Computed values

Calculations on electron carriers in SrY2Si3O10 (P-1, no. 2) with HSE06 + spin-orbit coupling yield a Seebeck coefficient S at T = 300 K and doping concentration 1e+18 cm⁻³ of -398 μV K⁻¹, a Seebeck coefficient S at T = 300 K and doping concentration 1e+19 cm⁻³ of -208 μV K⁻¹ and a Seebeck coefficient S at T = 300 K and doping concentration 1e+20 cm⁻³ of -66 μV K⁻¹.

With r²SCAN + spin-orbit coupling, we obtain for electron carriers in CuHg2GaTe4 (I-42m, no. 121) (remark: The undoped crystal's own electrons and holes change the coefficient by 10 μV/K or more up to 10¹⁸ per cm³ at 300 K, up to 10¹⁸ at 600 K and up to 10¹⁹ at 900 K, and the second set's often at heavier doping and lower temperature too. Those values hang on the gap, and on giving electrons and holes the same relaxation time. r2SCAN usually makes a gap too narrow) a Seebeck coefficient S at T = 300 K and doping concentration 1e+18 cm⁻³ of -94 μV K⁻¹ and a Seebeck coefficient S at T = 300 K and doping concentration 1e+19 cm⁻³ of -41 μV K⁻¹.

Calculations on electron carriers in Bi2S3 (bismuth sulfide) (R-3c, no. 167) with HSE06 + spin-orbit coupling yield a Seebeck coefficient S at T = 300 K and doping concentration 1e+18 cm⁻³ of -610 μV K⁻¹, a Seebeck coefficient S at T = 300 K and doping concentration 1e+19 cm⁻³ of -412 μV K⁻¹, a Seebeck coefficient S at T = 300 K and doping concentration 1e+20 cm⁻³ of -218 μV K⁻¹ and a Seebeck coefficient S at T = 300 K and doping concentration 1e+21 cm⁻³ of -61 μV K⁻¹.

Calculations on electron carriers in DyBi2O4Cl (P4/mmm, no. 123) with r²SCAN + spin-orbit coupling yield a Seebeck coefficient S at T = 300 K and doping concentration 1e+18 cm⁻³ of -348 μV K⁻¹, a Seebeck coefficient S at T = 300 K and doping concentration 1e+19 cm⁻³ of -164 μV K⁻¹ and a Seebeck coefficient S at T = 300 K and doping concentration 1e+20 cm⁻³ of -47 μV K⁻¹.

Calculations on electrons in CsK2Sc(PO4)2 (P-3m1) with r²SCAN + spin-orbit coupling yield a Seebeck coefficient S at T = 300 K and doping concentration 1e+18 cm⁻³ of -558 μV K⁻¹, a Seebeck coefficient S at T = 300 K and doping concentration 1e+19 cm⁻³ of -361 μV K⁻¹, a Seebeck coefficient S at T = 300 K and doping concentration 1e+20 cm⁻³ of -177 μV K⁻¹ and a Seebeck coefficient S at T = 300 K and doping concentration 1e+21 cm⁻³ of -60 μV K⁻¹.

Calculations on electron carriers in Ca2HfO4 (Pbam, no. 55) with r²SCAN + spin-orbit coupling yield a Seebeck coefficient S at T = 300 K and doping concentration 1e+18 cm⁻³ of -458 μV K⁻¹, a Seebeck coefficient S at T = 300 K and doping concentration 1e+19 cm⁻³ of -264 μV K⁻¹, a Seebeck coefficient S at T = 300 K and doping concentration 1e+20 cm⁻³ of -101 μV K⁻¹ and a Seebeck coefficient S at T = 300 K and doping concentration 1e+21 cm⁻³ of -28 μV K⁻¹.

Calculations on electrons in MgMo3S4 (P-1) with r²SCAN + spin-orbit coupling (remark: The undoped crystal's own electrons and holes change the coefficient by 10 μV/K or more up to 10¹⁸ per cm³ at 900 K, and the second set's often at heavier doping and lower temperature too. Those values hang on the gap, and on giving electrons and holes the same relaxation time. r2SCAN usually makes a gap too narrow. HSE06 gives these bands a gap of 1.89 eV) yield a Seebeck coefficient S at T = 300 K and doping concentration 1e+18 cm⁻³ of -610 μV K⁻¹, a Seebeck coefficient S at T = 300 K and doping concentration 1e+19 cm⁻³ of -414 μV K⁻¹, a Seebeck coefficient S at T = 300 K and doping concentration 1e+20 cm⁻³ of -229 μV K⁻¹ and a Seebeck coefficient S at T = 300 K and doping concentration 1e+21 cm⁻³ of -77 μV K⁻¹.

With HSE06 + spin-orbit coupling, we obtain for holes in CsGa3 (I-4m2, no. 119) a Seebeck coefficient S at T = 300 K and doping concentration 1e+18 cm⁻³ of 525 μV K⁻¹, a Seebeck coefficient S at T = 300 K and doping concentration 1e+19 cm⁻³ of 330 μV K⁻¹, a Seebeck coefficient S at T = 300 K and doping concentration 1e+20 cm⁻³ of 157 μV K⁻¹ and a Seebeck coefficient S at T = 300 K and doping concentration 1e+21 cm⁻³ of 44 μV K⁻¹.

Calculations on holes in Hf3Ir5B2 (P4/mbm) with r²SCAN + spin-orbit coupling (remark: The undoped crystal's own electrons and holes change the coefficient by 10 μV/K or more up to 10²¹ per cm³ at 300 K, up to 10²¹ at 600 K and up to 10²¹ at 900 K, and the second set's often at heavier doping and lower temperature too. Those values, of which some even have their sign reversed, hang on the overlap, and on giving electrons and holes the same relaxation time. r2SCAN can close a real gap. HSE06 gives these bands no gap) yield a Seebeck coefficient S at T = 300 K and doping concentration 1e+18 cm⁻³ of 0 μV K⁻¹, a Seebeck coefficient S at T = 300 K and doping concentration 1e+19 cm⁻³ of 0 μV K⁻¹, a Seebeck coefficient S at T = 300 K and doping concentration 1e+20 cm⁻³ of 0 μV K⁻¹ and a Seebeck coefficient S at T = 300 K and doping concentration 1e+21 cm⁻³ of 0 μV K⁻¹.

With r²SCAN + spin-orbit coupling, we obtain for electron carriers in AgIn(SO4)2 (C2/m, no. 12) a Seebeck coefficient S at T = 300 K and doping concentration 1e+18 cm⁻³ of -403 μV K⁻¹, a Seebeck coefficient S at T = 300 K and doping concentration 1e+19 cm⁻³ of -213 μV K⁻¹ and a Seebeck coefficient S at T = 300 K and doping concentration 1e+20 cm⁻³ of -68 μV K⁻¹.

Calculations on electrons in KBa4Sb3O (I4/mcm) with HSE06 + spin-orbit coupling yield a Seebeck coefficient S at T = 300 K and doping concentration 1e+18 cm⁻³ of -700 μV K⁻¹, a Seebeck coefficient S at T = 300 K and doping concentration 1e+19 cm⁻³ of -501 μV K⁻¹, a Seebeck coefficient S at T = 300 K and doping concentration 1e+20 cm⁻³ of -303 μV K⁻¹ and a Seebeck coefficient S at T = 300 K and doping concentration 1e+21 cm⁻³ of -98 μV K⁻¹.

Calculations on holes in Ba3SrS4 (Cmmm) with HSE06 + spin-orbit coupling yield a Seebeck coefficient S at T = 300 K and doping concentration 1e+18 cm⁻³ of 577 μV K⁻¹, a Seebeck coefficient S at T = 300 K and doping concentration 1e+19 cm⁻³ of 382 μV K⁻¹, a Seebeck coefficient S at T = 300 K and doping concentration 1e+20 cm⁻³ of 206 μV K⁻¹ and a Seebeck coefficient S at T = 300 K and doping concentration 1e+21 cm⁻³ of 98 μV K⁻¹.

With r²SCAN + spin-orbit coupling, we obtain for holes in Sr5Se4S (I4/mmm, no. 139) a Seebeck coefficient S at T = 300 K and doping concentration 1e+18 cm⁻³ of 494 μV K⁻¹, a Seebeck coefficient S at T = 300 K and doping concentration 1e+19 cm⁻³ of 300 μV K⁻¹, a Seebeck coefficient S at T = 300 K and doping concentration 1e+20 cm⁻³ of 128 μV K⁻¹ and a Seebeck coefficient S at T = 300 K and doping concentration 1e+21 cm⁻³ of 38 μV K⁻¹.

With r²SCAN + spin-orbit coupling, we obtain for electron carriers in Ba3Lu2O6 (I4/mmm, no. 139) a Seebeck coefficient S at T = 300 K and doping concentration 1e+18 cm⁻³ of -545 μV K⁻¹, a Seebeck coefficient S at T = 300 K and doping concentration 1e+19 cm⁻³ of -347 μV K⁻¹, a Seebeck coefficient S at T = 300 K and doping concentration 1e+20 cm⁻³ of -151 μV K⁻¹ and a Seebeck coefficient S at T = 300 K and doping concentration 1e+21 cm⁻³ of -21 μV K⁻¹.

With r²SCAN + spin-orbit coupling, we obtain for holes in Mg3Nb6O11 (P-3m1, no. 164) (remark: The undoped crystal's own electrons and holes change the coefficient by 10 μV/K or more up to 10¹⁹ per cm³ at 600 K and up to 10²⁰ at 900 K, and the second set's often at heavier doping and lower temperature too. Those values, of which some even have their sign reversed, hang on the gap, and on giving electrons and holes the same relaxation time. r2SCAN usually makes a gap too narrow. HSE06 gives these bands a gap of 1.20 eV) a Seebeck coefficient S at T = 300 K and doping concentration 1e+18 cm⁻³ of 608 μV K⁻¹, a Seebeck coefficient S at T = 300 K and doping concentration 1e+19 cm⁻³ of 412 μV K⁻¹, a Seebeck coefficient S at T = 300 K and doping concentration 1e+20 cm⁻³ of 230 μV K⁻¹ and a Seebeck coefficient S at T = 300 K and doping concentration 1e+21 cm⁻³ of 96 μV K⁻¹.

Calculations on holes in RbAlO2 (Fd-3m) with HSE06 + spin-orbit coupling yield a Seebeck coefficient S at T = 300 K and doping concentration 1e+18 cm⁻³ of 755 μV K⁻¹, a Seebeck coefficient S at T = 300 K and doping concentration 1e+19 cm⁻³ of 557 μV K⁻¹, a Seebeck coefficient S at T = 300 K and doping concentration 1e+20 cm⁻³ of 359 μV K⁻¹ and a Seebeck coefficient S at T = 300 K and doping concentration 1e+21 cm⁻³ of 161 μV K⁻¹.

Calculations on electrons in Ba(H2PO2)2 (Ccce) with HSE06 + spin-orbit coupling yield a Seebeck coefficient S at T = 300 K and doping concentration 1e+18 cm⁻³ of -460 μV K⁻¹, a Seebeck coefficient S at T = 300 K and doping concentration 1e+19 cm⁻³ of -266 μV K⁻¹, a Seebeck coefficient S at T = 300 K and doping concentration 1e+20 cm⁻³ of -102 μV K⁻¹ and a Seebeck coefficient S at T = 300 K and doping concentration 1e+21 cm⁻³ of -39 μV K⁻¹.

Calculations on holes in Cu2ScGaO4 (P-3m1) with HSE06 + spin-orbit coupling yield a Seebeck coefficient S at T = 300 K and doping concentration 1e+18 cm⁻³ of 791 μV K⁻¹, a Seebeck coefficient S at T = 300 K and doping concentration 1e+19 cm⁻³ of 593 μV K⁻¹, a Seebeck coefficient S at T = 300 K and doping concentration 1e+20 cm⁻³ of 394 μV K⁻¹ and a Seebeck coefficient S at T = 300 K and doping concentration 1e+21 cm⁻³ of 198 μV K⁻¹.

Calculations on electron carriers in ilmenite TiSnO3 with HSE06 + spin-orbit coupling yield a Seebeck coefficient S at T = 300 K and doping concentration 1e+18 cm⁻³ of -742 μV K⁻¹, a Seebeck coefficient S at T = 300 K and doping concentration 1e+19 cm⁻³ of -543 μV K⁻¹, a Seebeck coefficient S at T = 300 K and doping concentration 1e+20 cm⁻³ of -345 μV K⁻¹ and a Seebeck coefficient S at T = 300 K and doping concentration 1e+21 cm⁻³ of -145 μV K⁻¹.

With r²SCAN + spin-orbit coupling, we obtain for holes in Ag2SeO3 (P21/c) a Seebeck coefficient S at T = 300 K and doping concentration 1e+18 cm⁻³ of 744 μV K⁻¹, a Seebeck coefficient S at T = 300 K and doping concentration 1e+19 cm⁻³ of 546 μV K⁻¹, a Seebeck coefficient S at T = 300 K and doping concentration 1e+20 cm⁻³ of 348 μV K⁻¹ and a Seebeck coefficient S at T = 300 K and doping concentration 1e+21 cm⁻³ of 156 μV K⁻¹.

With HSE06 + spin-orbit coupling, we obtain for holes in Sr2Hf7O16 (R-3, no. 148) a Seebeck coefficient S at T = 300 K and doping concentration 1e+18 cm⁻³ of 660 μV K⁻¹, a Seebeck coefficient S at T = 300 K and doping concentration 1e+19 cm⁻³ of 462 μV K⁻¹, a Seebeck coefficient S at T = 300 K and doping concentration 1e+20 cm⁻³ of 266 μV K⁻¹ and a Seebeck coefficient S at T = 300 K and doping concentration 1e+21 cm⁻³ of 83 μV K⁻¹.

Calculations on holes in Sr4Nb2O9 (P63/m, no. 176) with HSE06 + spin-orbit coupling yield a Seebeck coefficient S at T = 300 K and doping concentration 1e+18 cm⁻³ of 746 μV K⁻¹, a Seebeck coefficient S at T = 300 K and doping concentration 1e+19 cm⁻³ of 548 μV K⁻¹, a Seebeck coefficient S at T = 300 K and doping concentration 1e+20 cm⁻³ of 350 μV K⁻¹ and a Seebeck coefficient S at T = 300 K and doping concentration 1e+21 cm⁻³ of 154 μV K⁻¹.

With r²SCAN + spin-orbit coupling, we obtain for electron carriers in BaGaAlS4 (P4/nbm, no. 125) a Seebeck coefficient S at T = 300 K and doping concentration 1e+18 cm⁻³ of -380 μV K⁻¹, a Seebeck coefficient S at T = 300 K and doping concentration 1e+19 cm⁻³ of -192 μV K⁻¹ and a Seebeck coefficient S at T = 300 K and doping concentration 1e+20 cm⁻³ of -58 μV K⁻¹.

With HSE06 + spin-orbit coupling, we obtain for holes in Bi2SeS2 (Immm, no. 71) a Seebeck coefficient S at T = 300 K and doping concentration 1e+18 cm⁻³ of 385 μV K⁻¹, a Seebeck coefficient S at T = 300 K and doping concentration 1e+19 cm⁻³ of 204 μV K⁻¹, a Seebeck coefficient S at T = 300 K and doping concentration 1e+20 cm⁻³ of 100 μV K⁻¹ and a Seebeck coefficient S at T = 300 K and doping concentration 1e+21 cm⁻³ of 40 μV K⁻¹.

With HSE06 + spin-orbit coupling, we obtain for electron carriers in kurgantaite SrCaB5O9Cl·H2O a Seebeck coefficient S at T = 300 K and doping concentration 1e+18 cm⁻³ of -413 μV K⁻¹, a Seebeck coefficient S at T = 300 K and doping concentration 1e+19 cm⁻³ of -222 μV K⁻¹ and a Seebeck coefficient S at T = 300 K and doping concentration 1e+20 cm⁻³ of -73 μV K⁻¹.

Calculations on holes in La2SnO2S3 (Pnma) with HSE06 + spin-orbit coupling yield a Seebeck coefficient S at T = 300 K and doping concentration 1e+18 cm⁻³ of 478 μV K⁻¹, a Seebeck coefficient S at T = 300 K and doping concentration 1e+19 cm⁻³ of 286 μV K⁻¹, a Seebeck coefficient S at T = 300 K and doping concentration 1e+20 cm⁻³ of 134 μV K⁻¹ and a Seebeck coefficient S at T = 300 K and doping concentration 1e+21 cm⁻³ of 75 μV K⁻¹.

Calculations on electron carriers in Sb2S3 (antimony trisulfide) (P21/c, no. 14) with HSE06 + spin-orbit coupling yield a Seebeck coefficient S at T = 300 K and doping concentration 1e+18 cm⁻³ of -473 μV K⁻¹, a Seebeck coefficient S at T = 300 K and doping concentration 1e+19 cm⁻³ of -280 μV K⁻¹, a Seebeck coefficient S at T = 300 K and doping concentration 1e+20 cm⁻³ of -118 μV K⁻¹ and a Seebeck coefficient S at T = 300 K and doping concentration 1e+21 cm⁻³ of -52 μV K⁻¹.

Calculations on electron carriers in Ag2BeSiTe4 (I-4, no. 82) with HSE06 + spin-orbit coupling yield a Seebeck coefficient S at T = 300 K and doping concentration 1e+18 cm⁻³ of -423 μV K⁻¹, a Seebeck coefficient S at T = 300 K and doping concentration 1e+19 cm⁻³ of -231 μV K⁻¹, a Seebeck coefficient S at T = 300 K and doping concentration 1e+20 cm⁻³ of -83 μV K⁻¹ and a Seebeck coefficient S at T = 300 K and doping concentration 1e+21 cm⁻³ of -37 μV K⁻¹.

With HSE06 + spin-orbit coupling, we obtain for electron carriers in HfS2 (hafnium disulfide) (R-3m, no. 166) a Seebeck coefficient S at T = 300 K and doping concentration 1e+18 cm⁻³ of -571 μV K⁻¹, a Seebeck coefficient S at T = 300 K and doping concentration 1e+19 cm⁻³ of -374 μV K⁻¹, a Seebeck coefficient S at T = 300 K and doping concentration 1e+20 cm⁻³ of -188 μV K⁻¹ and a Seebeck coefficient S at T = 300 K and doping concentration 1e+21 cm⁻³ of -50 μV K⁻¹.

Calculations on holes in chalcopyrite ZnGeSb2 (I-42d) with r²SCAN + spin-orbit coupling (remark: The undoped crystal's own electrons and holes change the coefficient by 10 μV/K or more up to 10¹⁸ per cm³ at 300 K, up to 10¹⁹ at 600 K and up to 10²⁰ at 900 K, and the second set's often at heavier doping and lower temperature too. Those values, of which some even have their sign reversed, hang on the gap, and on giving electrons and holes the same relaxation time. r2SCAN usually makes a gap too narrow. HSE06 gives these bands a gap of 0.47 eV) yield a Seebeck coefficient S at T = 300 K and doping concentration 1e+18 cm⁻³ of 170 μV K⁻¹, a Seebeck coefficient S at T = 300 K and doping concentration 1e+19 cm⁻³ of 179 μV K⁻¹ and a Seebeck coefficient S at T = 300 K and doping concentration 1e+20 cm⁻³ of 62 μV K⁻¹.

Calculations on electron carriers in Ho2O2(SO4) (holmium oxysulfate) (C2/c, no. 15) with r²SCAN + spin-orbit coupling yield a Seebeck coefficient S at T = 300 K and doping concentration 1e+18 cm⁻³ of -517 μV K⁻¹, a Seebeck coefficient S at T = 300 K and doping concentration 1e+19 cm⁻³ of -321 μV K⁻¹, a Seebeck coefficient S at T = 300 K and doping concentration 1e+20 cm⁻³ of -143 μV K⁻¹ and a Seebeck coefficient S at T = 300 K and doping concentration 1e+21 cm⁻³ of -36 μV K⁻¹.

Calculations on holes in HgCrO4 (mercuric chromate) (Cmcm, no. 63) with HSE06 + spin-orbit coupling yield a Seebeck coefficient S at T = 300 K and doping concentration 1e+18 cm⁻³ of 549 μV K⁻¹, a Seebeck coefficient S at T = 300 K and doping concentration 1e+19 cm⁻³ of 353 μV K⁻¹, a Seebeck coefficient S at T = 300 K and doping concentration 1e+20 cm⁻³ of 179 μV K⁻¹ and a Seebeck coefficient S at T = 300 K and doping concentration 1e+21 cm⁻³ of 96 μV K⁻¹.